Computed values

Formula	Symmetry	System	Functional	Mean sizes of spin moments in atomic spheres (Fe) [μB]	Mean sizes of spin moments in atomic spheres (C) [μB]
Al2.5Fe1.5C3	R-3m	random alloy	r2SCAN meta-GGA	2.65	0.05